First-principles data

compound & system & method & remark & effective coordination number of Ga & average first-shell bond length of Ga [Å] & effective coordination number of Fe & average first-shell bond length of Fe [Å] & effective coordination number of N & average first-shell bond length of N [Å] \\
\hline
NaCl-type GaN with Fe substituting 8.33% of the cations & stress-free, Ga44Fe4N48 SQS supercell, one configuration & r2SCAN+rVV10 & an electronic state is unsure & 6.0 & 2.105 & 6.0 & 2.133 & 6.0 & 2.107 \\